DD-PBE0 + transition-state theory with r²SCAN prefactors run on an O vacancy holding two H in amorphous In-Zn oxide (In:Zn = 1:5), mean over sites (remark: a learned potential made the glass; not checked against measurements; a larger cell would probably lower r2SCAN's barrier at most sites) finished: decimal logarithm of the per-second rate of the lowest-barrier step from two metal-bonded H to one metal-bonded H plus a hydroxyl group at 100 °C, charge 0 = -1.1, decimal logarithm of the per-second rate of the lowest-barrier step from two metal-bonded H to one metal-bonded H plus a hydroxyl group at 250 °C, charge 0 = 3.0, decimal logarithm of the per-second rate of the lowest-barrier step from two metal-bonded H to one metal-bonded H plus a hydroxyl group at 400 °C, charge 0 = 5.4
HSE06 (relaxed in HSE06) + transition-state theory with r²SCAN prefactors run on V_O–2H complex in low-density a-InGaZnO4 (4.75 g/cm³), averaged over sites (remark: a learned potential made the glass; not checked against measurements; a larger cell would probably lower r2SCAN's barrier at some sites) finished: decimal logarithm of the per-second rate of the lowest-barrier step from two metal-bonded H to one metal-bonded H plus a hydroxyl group at 100 °C, charge 0 = -4.3, decimal logarithm of the per-second rate of the lowest-barrier step from two metal-bonded H to one metal-bonded H plus a hydroxyl group at 250 °C, charge 0 = 0.7, decimal logarithm of the per-second rate of the lowest-barrier step from two metal-bonded H to one metal-bonded H plus a hydroxyl group at 400 °C, charge 0 = 3.6
HSE06 (relaxed in HSE06) + transition-state theory with r²SCAN prefactors run on an O vacancy holding one H in amorphous In-Zn oxide (In:Zn = 5:1), mean over sites (remark: a learned potential made the glass; not checked against measurements; only 10 of 21 sites gave a value; in r2SCAN it would probably ionise first at most sites) finished: log10 of the hop rate (s⁻¹) for the lowest-barrier H jump between metal atoms, charge state +1, 100 °C = -7.6, log10 of the hop rate (s⁻¹) for the lowest-barrier H jump between metal atoms, charge state +1, 250 °C = -1.7, log10 of the hop rate (s⁻¹) for the lowest-barrier H jump between metal atoms, charge state +1, 400 °C = 1.5
HSE06 + transition-state theory with r²SCAN prefactors run on V_O in amorphous In-Ga-Zn-O (In:Ga:Zn = 2:3:1 at. ratio), averaged over sites (remark: a learned potential made the glass; not checked against measurements) finished: log10(rate/s⁻¹) at T = 100 °C, vacancy migration by the lowest-barrier single hop, charge +2 = 4.2, log10(rate/s⁻¹) at T = 250 °C, vacancy migration by the lowest-barrier single hop, charge +2 = 6.7, log10(rate/s⁻¹) at T = 400 °C, vacancy migration by the lowest-barrier single hop, charge +2 = 8.0